Calculated properties

* cobalt ruthenium antimonide Co2RuSb4 in P21/c: r2SCAN+rVV10 volume 18.8 Å³/atom